At the r2SCAN meta-GGA level, Sr$_2$LaZn$_3$ in Cmmm shows a width of the hyperbolic region of 0.00 eV and a mean imaginary part of the interband dielectric function from 800 to 2500 nm of 35.
At the r2SCAN meta-GGA level, Ag$_3$Ga$_3$Al$_2$ in C2/m shows a width of the hyperbolic region of 0.00 eV and a mean imaginary part of the interband dielectric function from 800 to 2500 nm of 48.
At the r2SCAN meta-GGA level, Pd$_3$Ag in Imm2 shows a width of the hyperbolic region of 0.00 eV and a mean imaginary part of the interband dielectric function from 800 to 2500 nm of 38.
At the r2SCAN meta-GGA level, PdCuIn4 in I422 shows a width of the hyperbolic region of 0.00 eV and a mean imaginary part of the interband dielectric function from 800 to 2500 nm of 39.
At the r²SCAN+rVV10 level, TaS2 in C2/m shows a width of the hyperbolic region of 0.43 eV and a mean imaginary part of the interband dielectric function from 800 to 2500 nm of 13.
At the r2SCAN meta-GGA level, LaPdZn$_4$ in Pmma shows a width of the hyperbolic region of 0.00 eV and a mean imaginary part of the interband dielectric function from 800 to 2500 nm of 40.
According to r2SCAN meta-GGA, TbGa$_3$ in P6$_3$/mmc has a width of the hyperbolic region of 0.00 eV and a mean imaginary part of the interband dielectric function from 800 to 2500 nm of 38.
At the r2SCAN meta-GGA level, MgPdGa$_4$ in Cmcm shows a width of the hyperbolic region of 0.00 eV and a mean imaginary part of the interband dielectric function from 800 to 2500 nm of 63.
At the r2SCAN meta-GGA level, YNiCuAl in R3m shows a width of the hyperbolic region of 0.00 eV and a mean imaginary part of the interband dielectric function from 800 to 2500 nm of 27.
According to r2SCAN meta-GGA, Sc5CoIr4 in P4/mmm has a width of the hyperbolic region of 0.00 eV and a mean imaginary part of the interband dielectric function from 800 to 2500 nm of 48.
According to r2SCAN meta-GGA, Ca3Ni2Sn7 in Cmmm has a width of the hyperbolic region of 0.00 eV and a mean imaginary part of the interband dielectric function from 800 to 2500 nm of 34.
At the r2SCAN meta-GGA level, Sr$_2$CaAl$_2$Ge$_2$ in Immm shows a width of the hyperbolic region of 0.47 eV and a mean imaginary part of the interband dielectric function from 800 to 2500 nm of 7.5.
At the r2SCAN meta-GGA level, CoIr$_2$Ga$_4$ in R$\bar{3}$m shows a width of the hyperbolic region of 0.00 eV and a mean imaginary part of the interband dielectric function from 800 to 2500 nm of 40.
According to r2SCAN meta-GGA, Mg$_5$Ag$_3$ in I4/mcm has a width of the hyperbolic region of 0.00 eV and a mean imaginary part of the interband dielectric function from 800 to 2500 nm of 77.
According to r2SCAN meta-GGA, Ba$_2$Pt$_3$Ga$_5$ in Ibam has a width of the hyperbolic region of 0.00 eV and a mean imaginary part of the interband dielectric function from 800 to 2500 nm of 40.
At the r2SCAN meta-GGA level, CaY2Au2 in P4/mbm shows a width of the hyperbolic region of 0.00 eV and a mean imaginary part of the interband dielectric function from 800 to 2500 nm of 37.
At the r2SCAN meta-GGA level, Sr$_3$Cu$_2$Zn$_4$ in C2/m shows a width of the hyperbolic region of 0.00 eV and a mean imaginary part of the interband dielectric function from 800 to 2500 nm of 41.
According to r2SCAN meta-GGA, Pt2AgAu in P4mm has a width of the hyperbolic region of 0.00 eV and a mean imaginary part of the interband dielectric function from 800 to 2500 nm of 44.
According to r2SCAN meta-GGA, YCu in Cmcm has a width of the hyperbolic region of 0.00 eV and a mean imaginary part of the interband dielectric function from 800 to 2500 nm of 41.
According to r2SCAN meta-GGA, ZrAuZn in Immm has a width of the hyperbolic region of 0.00 eV and a mean imaginary part of the interband dielectric function from 800 to 2500 nm of 33.
At the r2SCAN meta-GGA level, ordered Ba$_{0.5}$Sr$_{0.5}$Ni$_2$Si in P$\bar{6}$m2 shows a width of the hyperbolic region of 0.93 eV and a mean imaginary part of the interband dielectric function from 800 to 2500 nm of 9.9.
At the r2SCAN meta-GGA level, LaAg4Ga2 in Cmmm shows a width of the hyperbolic region of 0.00 eV and a mean imaginary part of the interband dielectric function from 800 to 2500 nm of 36.
According to r2SCAN meta-GGA, LaPtIn5 in P4/mmm has a width of the hyperbolic region of 0.00 eV and a mean imaginary part of the interband dielectric function from 800 to 2500 nm of 31.
According to r2SCAN meta-GGA, CaY3Ru2 in P4/mmm has a width of the hyperbolic region of 0.00 eV and a mean imaginary part of the interband dielectric function from 800 to 2500 nm of 29.
At the r2SCAN meta-GGA level, PtAu$_8$ in I4/mmm shows a width of the hyperbolic region of 0.00 eV and a mean imaginary part of the interband dielectric function from 800 to 2500 nm of 31.
According to r2SCAN meta-GGA, Sc2ZnAl9 in P4/mmm has a width of the hyperbolic region of 0.00 eV and a mean imaginary part of the interband dielectric function from 800 to 2500 nm of 58.
At the r2SCAN meta-GGA level, Y3Ag2Zn2 in C2/m shows a width of the hyperbolic region of 0.00 eV and a mean imaginary part of the interband dielectric function from 800 to 2500 nm of 39.
At the r2SCAN meta-GGA level, SrIrZn$_2$Ga in P4/mmm shows a width of the hyperbolic region of 0.00 eV and a mean imaginary part of the interband dielectric function from 800 to 2500 nm of 2.0.
At the r2SCAN meta-GGA level, YHg$_2$ in P6/mmm shows a width of the hyperbolic region of 0.00 eV and a mean imaginary part of the interband dielectric function from 800 to 2500 nm of 21.
According to r2SCAN meta-GGA, Sc$_6$MoBi$_2$ in P$\bar{6}$2m has a width of the hyperbolic region of 0.00 eV and a mean imaginary part of the interband dielectric function from 800 to 2500 nm of 30.
According to r2SCAN meta-GGA, Y$_3$Ni$_2$Ge$_2$ in Immm has a width of the hyperbolic region of 0.00 eV and a mean imaginary part of the interband dielectric function from 800 to 2500 nm of 32.
According to r2SCAN meta-GGA, YPd2Sn in P21/m has a width of the hyperbolic region of 0.00 eV and a mean imaginary part of the interband dielectric function from 800 to 2500 nm of 27.